Simulation summary

Task: estimate the r²SCAN result for an O atom (neighbours Ga at 1.93 Å (which has 4 O), In at 2.18 Å (6 O), In at 2.26 Å (4 O), In at 2.27 Å (6 O); 2.56 Å from the defect) at an O vacancy (charge 0; the missing O was bonded to 2 In and 1 Ga; nearest metals In at 1.5 Å, In at 1.8 Å, Ga at 2.2 Å, In at 3.6 Å and Ga at 3.7 Å) in amorphous In-Ga-Zn-O (In:Ga:Zn = 3:2:1) (remark: such values missed their lab check; a learned potential made the glass; the structure isn't a minimum in HSE06).
Answer: ¹⁷O quadrupole coupling constant (C_Q) -3.64 MHz and η_Q 0.81